Simulation summary

| Compound | Space group | Theory | Result |
|---|---|---|---|
| LiBa2CuH6 | Fm-3m, no. 225 | DFT-r2SCAN | DOS effective mass md* of the conduction band 0.53 mₑ; effective density of states at the conduction band edge at room temperature 9.6e+18 cm^-3; energy separation to the next conduction band 0.03 eV; valence-band hole effective mass 0.32 mₑ; hole DOS effective mass 0.65 mₑ; valence band effective density of states Nv at room temperature 1.3e+19 cm^-3 |
| La4O4BrCl3 | P4mm | DFT-r2SCAN | DOS effective mass md* of the conduction band 0.91 mₑ; effective density of states at the conduction band edge at room temperature 2.2e+19 cm^-3; energy separation to the next conduction band 0.15 eV; valence-band hole effective mass 2.5 mₑ; hole DOS effective mass 4.8 mₑ; valence band effective density of states Nv at room temperature 2.7e+20 cm^-3 |
| TlHgIrCl6 | P312, no. 149 | r2SCAN+rVV10 | DOS effective mass md* of the conduction band 1.2 mₑ; effective density of states at the conduction band edge at room temperature 3.1e+19 cm^-3; energy separation to the next conduction band 0.63 eV; valence-band hole effective mass 2.0 mₑ; hole DOS effective mass 3.3 mₑ; valence band effective density of states Nv at room temperature 1.5e+20 cm^-3 |
| Na5CoH8 | Cmmm, no. 65 | DFT-r2SCAN | DOS effective mass md* of the conduction band 0.90 mₑ; effective density of states at the conduction band edge at room temperature 2.1e+19 cm^-3; energy separation to the next conduction band 1.02 eV; hole DOS effective mass 38 mₑ; valence band effective density of states Nv at room temperature 5.8e+21 cm^-3; energy separation ΔE to the next valence band 0.00 eV |
| Sr6Ge2NF | Fm-3m | r2SCAN+rVV10 | DOS effective mass md* of the conduction band 0.26 mₑ; effective density of states at the conduction band edge at room temperature 3.3e+18 cm^-3; energy separation to the next conduction band 0.00 eV; valence-band hole effective mass 0.087 mₑ; hole DOS effective mass 0.32 mₑ; valence band effective density of states Nv at room temperature 4.5e+18 cm^-3 |
| Fr2OsBr6 | Fm-3m, no. 225 | r2SCAN+rVV10 | DOS effective mass md* of the conduction band 11 mₑ; effective density of states at the conduction band edge at room temperature 9.6e+20 cm^-3; spacing of the two lowest conduction bands in the spin channel of the CBM 0.00 eV; valence-band hole effective mass 17 mₑ; hole DOS effective mass 10 mₑ; valence band effective density of states Nv at room temperature 8.2e+20 cm^-3 |
| Zn3Co3(AsO4)4 | P21/c, no. 14 | r2SCAN+U | DOS effective mass md* of the conduction band 0.39 mₑ; effective density of states at the conduction band edge at room temperature 6.1e+18 cm^-3; spacing of the two lowest conduction bands in the spin channel of the CBM 0.41 eV; valence-band hole effective mass 27 mₑ; hole DOS effective mass 14 mₑ; valence band effective density of states Nv at room temperature 1.3e+21 cm^-3 |
| CaAlH5 | P21/c | DFT-r2SCAN | DOS effective mass md* of the conduction band 0.79 mₑ; effective density of states at the conduction band edge at room temperature 1.8e+19 cm^-3; energy separation to the next conduction band 0.63 eV; valence-band hole effective mass 0.86 mₑ; hole DOS effective mass 0.91 mₑ; valence band effective density of states Nv at room temperature 2.2e+19 cm^-3 |
| Li4CoRuO6 | C2, no. 5 | r2SCAN+U | DOS effective mass md* of the conduction band 17 mₑ; effective density of states at the conduction band edge at room temperature 1.8e+21 cm^-3; spacing of the two lowest conduction bands in the spin channel of the CBM 0.01 eV; valence-band hole effective mass 7.8 mₑ; hole DOS effective mass 11 mₑ; valence band effective density of states Nv at room temperature 8.9e+20 cm^-3 |
| BaAg2SiTe2S2 | C2 | r2SCAN+rVV10 | DOS effective mass md* of the conduction band 0.59 mₑ; effective density of states at the conduction band edge at room temperature 1.1e+19 cm^-3; energy separation to the next conduction band 1.31 eV; valence-band hole effective mass 0.36 mₑ; hole DOS effective mass 0.39 mₑ; valence band effective density of states Nv at room temperature 6.1e+18 cm^-3 |
| ZnMnO(PO4) | C2/c, no. 15 | r2SCAN+U | DOS effective mass md* of the conduction band 2.3 mₑ; effective density of states at the conduction band edge at room temperature 8.5e+19 cm^-3; spacing of the two lowest conduction bands in the spin channel of the CBM 1.71 eV; valence-band hole effective mass 2.9 mₑ; hole DOS effective mass 3.5 mₑ; valence band effective density of states Nv at room temperature 1.7e+20 cm^-3 |
| BiFePaO5 | C2/c | r2SCAN+U | DOS effective mass md* of the conduction band 4.5 mₑ; effective density of states at the conduction band edge at room temperature 2.4e+20 cm^-3; spacing of the two lowest conduction bands in the spin channel of the CBM 0.12 eV; valence-band hole effective mass 11 mₑ; hole DOS effective mass 9.8 mₑ; valence band effective density of states Nv at room temperature 7.7e+20 cm^-3 |
| RbC2N7O6 | P-1, no. 2 | DFT-r2SCAN | DOS effective mass md* of the conduction band 10 mₑ; effective density of states at the conduction band edge at room temperature 8.2e+20 cm^-3; energy separation to the next conduction band 0.02 eV; valence-band hole effective mass 15 mₑ; hole DOS effective mass 13 mₑ; valence band effective density of states Nv at room temperature 1.2e+21 cm^-3 |
| SrCu2GeS4 | Pmn21, no. 31 | DFT-r2SCAN | DOS effective mass md* of the conduction band 0.24 mₑ; effective density of states at the conduction band edge at room temperature 2.9e+18 cm^-3; energy separation to the next conduction band 0.71 eV; valence-band hole effective mass 1.2 mₑ; hole DOS effective mass 1.5 mₑ; valence band effective density of states Nv at room temperature 4.7e+19 cm^-3 |
| CuPtO2 | Pmna, no. 53 | DFT-r2SCAN | DOS effective mass md* of the conduction band 4.8 mₑ; effective density of states at the conduction band edge at room temperature 2.6e+20 cm^-3; spacing of the two lowest conduction bands in the spin channel of the CBM 0.00 eV; valence-band hole effective mass 1.9 mₑ; hole DOS effective mass 3.0 mₑ; valence band effective density of states Nv at room temperature 1.3e+20 cm^-3 |
| Cs2SbF5 | Cmcm, no. 63 | DFT-r2SCAN | DOS effective mass md* of the conduction band 2.3 mₑ; effective density of states at the conduction band edge at room temperature 8.8e+19 cm^-3; energy separation to the next conduction band 0.13 eV; valence-band hole effective mass 16 mₑ; hole DOS effective mass 11 mₑ; valence band effective density of states Nv at room temperature 9.1e+20 cm^-3 |
| C15H15FN2O2 | P-1 | r2SCAN+rVV10 | DOS effective mass md* of the conduction band 12 mₑ; effective density of states at the conduction band edge at room temperature 9.9e+20 cm^-3; energy separation to the next conduction band 0.00 eV; valence-band hole effective mass 17 mₑ; hole DOS effective mass 11 mₑ; valence band effective density of states Nv at room temperature 9.2e+20 cm^-3 |
| KTmGeCl6 | P312 | r2SCAN+rVV10 | DOS effective mass md* of the conduction band 2.1 mₑ; effective density of states at the conduction band edge at room temperature 7.4e+19 cm^-3; energy separation to the next conduction band 0.24 eV; valence-band hole effective mass 8.6 mₑ; hole DOS effective mass 10 mₑ; valence band effective density of states Nv at room temperature 8.3e+20 cm^-3 |
| Ca4FeNi2C5 | C2/m | DFT-r2SCAN | DOS effective mass md* of the conduction band 2.1 mₑ; effective density of states at the conduction band edge at room temperature 7.5e+19 cm^-3; spacing of the two lowest conduction bands in the spin channel of the CBM 0.19 eV; valence-band hole effective mass 1.4 mₑ; hole DOS effective mass 3.6 mₑ; valence band effective density of states Nv at room temperature 1.7e+20 cm^-3 |
| Li4Np3S8 | R-3m, no. 166 | DFT-r2SCAN | DOS effective mass md* of the conduction band 6.1 mₑ; effective density of states at the conduction band edge at room temperature 3.8e+20 cm^-3; spacing of the two lowest conduction bands in the spin channel of the CBM 0.05 eV; valence-band hole effective mass 11 mₑ; hole DOS effective mass 7.9 mₑ; valence band effective density of states Nv at room temperature 5.6e+20 cm^-3 |
| KB3H8 | Cmcm | DFT-r2SCAN | DOS effective mass md* of the conduction band 2.3 mₑ; effective density of states at the conduction band edge at room temperature 8.5e+19 cm^-3; energy separation to the next conduction band 0.00 eV; valence-band hole effective mass 2.0 mₑ; hole DOS effective mass 2.2 mₑ; valence band effective density of states Nv at room temperature 8.3e+19 cm^-3 |
| YMgScSe4 | Imma, no. 74 | r2SCAN+rVV10 | DOS effective mass md* of the conduction band 0.48 mₑ; effective density of states at the conduction band edge at room temperature 8.5e+18 cm^-3; energy separation to the next conduction band 0.28 eV; valence-band hole effective mass 0.91 mₑ; hole DOS effective mass 1.4 mₑ; valence band effective density of states Nv at room temperature 4e+19 cm^-3 |
| CaInGaF6 | P312 | DFT-r2SCAN | DOS effective mass md* of the conduction band 0.73 mₑ; effective density of states at the conduction band edge at room temperature 1.6e+19 cm^-3; energy separation to the next conduction band 1.40 eV; valence-band hole effective mass 1.9 mₑ; hole DOS effective mass 2.8 mₑ; valence band effective density of states Nv at room temperature 1.2e+20 cm^-3 |
| K3BiTe3 | P213, no. 198 | r2SCAN+rVV10 | DOS effective mass md* of the conduction band 7.7 mₑ; effective density of states at the conduction band edge at room temperature 5.4e+20 cm^-3; energy separation to the next conduction band 0.00 eV; valence-band hole effective mass 4.5 mₑ; hole DOS effective mass 7.8 mₑ; valence band effective density of states Nv at room temperature 5.5e+20 cm^-3 |
| CsNa2Li4B7O14 | P-1, no. 2 | DFT-r2SCAN | DOS effective mass md* of the conduction band 0.70 mₑ; effective density of states at the conduction band edge at room temperature 1.5e+19 cm^-3; energy separation to the next conduction band 1.19 eV; valence-band hole effective mass 17 mₑ; hole DOS effective mass 15 mₑ; valence band effective density of states Nv at room temperature 1.5e+21 cm^-3 |
| AgCd2TeO6 | P1 | DFT-r2SCAN | DOS effective mass md* of the conduction band 9.2 mₑ; effective density of states at the conduction band edge at room temperature 7e+20 cm^-3; spacing of the two lowest conduction bands in the spin channel of the CBM 1.14 eV; valence-band hole effective mass 4.2 mₑ; hole DOS effective mass 8.0 mₑ; valence band effective density of states Nv at room temperature 5.6e+20 cm^-3 |
| BaGdAgSe2S | Cmcm, no. 63 | r2SCAN+rVV10 | DOS effective mass md* of the conduction band 0.72 mₑ; effective density of states at the conduction band edge at room temperature 1.5e+19 cm^-3; spacing of the two lowest conduction bands in the spin channel of the CBM 0.30 eV; valence-band hole effective mass 0.75 mₑ; hole DOS effective mass 0.78 mₑ; valence band effective density of states Nv at room temperature 1.7e+19 cm^-3 |
| KCuFe2Cl8 | P-3, no. 147 | r2SCAN+U+rVV10 | DOS effective mass md* of the conduction band 11 mₑ; effective density of states at the conduction band edge at room temperature 9.7e+20 cm^-3; spacing of the two lowest conduction bands in the spin channel of the CBM 0.03 eV; valence-band hole effective mass 42 mₑ; hole DOS effective mass 19 mₑ; valence band effective density of states Nv at room temperature 2.1e+21 cm^-3 |
| Ca2ScAlS5 | Cmc21, no. 36 | DFT-r2SCAN | DOS effective mass md* of the conduction band 0.79 mₑ; effective density of states at the conduction band edge at room temperature 1.8e+19 cm^-3; energy separation to the next conduction band 0.38 eV; valence-band hole effective mass 1.7 mₑ; hole DOS effective mass 2.0 mₑ; valence band effective density of states Nv at room temperature 7.2e+19 cm^-3 |
| Cs2AuTaS4 | Fddd, no. 70 | r2SCAN+rVV10 | DOS effective mass md* of the conduction band 2.2 mₑ; effective density of states at the conduction band edge at room temperature 8.1e+19 cm^-3; energy separation to the next conduction band 0.00 eV; valence-band hole effective mass 2.1 mₑ; hole DOS effective mass 4.9 mₑ; valence band effective density of states Nv at room temperature 2.7e+20 cm^-3 |
| copper metagermanate (CuGeO3) | P21/c, no. 14 | DFT-r2SCAN | DOS effective mass md* of the conduction band 12 mₑ; effective density of states at the conduction band edge at room temperature 9.9e+20 cm^-3; spacing of the two lowest conduction bands in the spin channel of the CBM 0.00 eV; valence-band hole effective mass 6.7 mₑ; hole DOS effective mass 5.2 mₑ; valence band effective density of states Nv at room temperature 3e+20 cm^-3 |
| GdAgTe2 | P-421m, no. 113 | r2SCAN+rVV10 | DOS effective mass md* of the conduction band 0.76 mₑ; effective density of states at the conduction band edge at room temperature 1.6e+19 cm^-3; spacing of the two lowest conduction bands in the spin channel of the CBM 0.04 eV; valence-band hole effective mass 0.45 mₑ; hole DOS effective mass 0.44 mₑ; valence band effective density of states Nv at room temperature 7.4e+18 cm^-3 |